DFT results

Formula, System, Theory, Remark, Result
"dimerized Si(100) (2×1) fully covered by NH2/H pairs, one per dimer, with the NH2 groups in line along one side of the row", "O atom (in Cl2MoO; bonded to Mo) of reacted MoO2Cl2 (split into Cl2MoO (on N) and O (on Si)), coverage 0.85 × 10¹⁴ cm⁻²", r2SCAN ΔSCF on r2SCAN+rVV10 geometries, "its lab check passed, but had no case like this; other products may be lower", "O 1s BE (vs. E_vac of the adsorbate-free surface, one-point calibration to experiment) 534.85 eV"
amorphous InGaZnO4 with 6.9 OH per nm², "surface O atom (bonded to 2 Zn, and to Hf of the adsorbate; 0.2 Å below the adsorbate-free surface's top heavy atom) beside the adsorbed product of the step O-H* + O-HfCl3* → (O)2HfCl2* + HCl (earlier: HfCl4 binds at O-H and loses Cl as HCl), coverage 0.86 per nm²", PBEsol ΔSCF on r2SCAN+rVV10 geometries, "its lab check passed, but had no case like this; one small patch, and a learned potential made the glass; the surface is metastable, as it has a lower form; the product may have lower forms", "O 1s BE (vs. E_vac of the adsorbate-free surface, one-point calibration to experiment) 535.24 eV; E_B(O 1s) − E_B(substrate O 1s) 0.60 eV"
"dried amorphous SiO2, with strained, exposed Si and 1.4 free OH per nm²", "O atom (bonded to C, and to Si of the surface) of intact adsorbed EtCOOH, coverage 0.69 per nm²", HSE06 ΔSCF on r2SCAN+rVV10 geometries, "its lab check passed, but had no case like this; one small patch, and a learned potential made the glass; the surface is metastable, as it has a lower form; at best metastable, as a reacted form is lower", "O 1s BE (vs. E_vac of the adsorbate-free surface, one-point calibration to experiment) 539.74 eV; E_B(O 1s) − E_B(substrate O 1s) 1.58 eV"
hydroxyl-covered monoclinic HfO2(-111) with OH densities of 2.3 nm⁻² (terminal) and 2.3 nm⁻² (bridging), "surface O atom (bonded to O and 3 Hf; 1.3 Å below the adsorbate-free surface's top heavy atom) beside reacted XeF2 (split into Xe (on Hf) and 2 × F (on Hf)), coverage 0.76 × 10¹⁴ cm⁻²", r2SCAN ΔSCF on r2SCAN+rVV10 geometries, "its lab check passed, but had no case like this; other products may be lower; less sure, as electrons probably drifted into a level that the hole pulls down", "O 1s BE (vs. E_vac of the adsorbate-free surface, one-point calibration to experiment) 538.08 eV; E_B(O 1s) − E_B(substrate O 1s) 2.88 eV; relaxation contribution to the O 1s chemical shift with respect to the substrate peak 0.43 eV"
amorphous Al2O3 with 7.2 OH per nm², "O atom (bonded to H and C; accepting an H bond from O, donating an H bond to O) of intact adsorbed acetylacetone (enol), coverage 0.90 per nm²", HSE06 ΔSCF on r2SCAN+rVV10 geometries, "one small patch, and a learned potential made the glass; the surface is metastable, as it has a lower form", "O 1s BE (vs. E_vac of the adsorbate-free surface, one-point calibration to experiment) 539.32 eV; E_B(O 1s) − E_B(substrate O 1s) 3.33 eV"
bare Ir(111) slab, "O atom (bonded to S) of intact adsorbed SO2, coverage 0.98 × 10¹⁴ cm⁻²", PBEsol ΔSCF on r2SCAN+rVV10 geometries, -, "E_B(O 1s) (E_F = 0, calibrated to one experimental line) 530.15 eV"
hydroxylated m-ZrO2(-111) at a bridging OH coverage of 4.5 nm⁻², "surface O atom (bonded to H and Zr, and to Zr of the adsorbate; 0.2 Å above the adsorbate-free surface's top heavy atom) beside the adsorbed product of the step (O)2Zr(NMe2)2* + H2O → (O)2Zr(NMe2)(OH)* + HNMe2 (earlier: Zr(NMe2)4 binds at O-H and loses NMe2 as HNMe2, then the grafted group loses NMe2 as HNMe2 to another O-H), coverage 0.75 × 10¹⁴ cm⁻²", HSE06 ΔSCF on r2SCAN+rVV10 geometries, "its lab check passed, but had no case like this; the product may have lower forms", "O 1s BE (vs. E_vac of the adsorbate-free surface, one-point calibration to experiment) 536.12 eV; E_B(O 1s) − E_B(substrate O 1s) 1.49 eV"